Computed values

[OFR2] MgRuNiGa [F-43m], neutral Ni-on-Ga antisite, 32-atom cell, from the pure elements (remark: doubtful: it includes the strain energy of another functional's geometry): formation energy = 1.8 eV
[r²SCAN+SOC] cubic In3RuY [Pm-3m], neutral point defect In_i, 30-atom cell, from the pure elements (remark: doubtful: it includes the strain energy of another functional's geometry): formation energy = 2.9 eV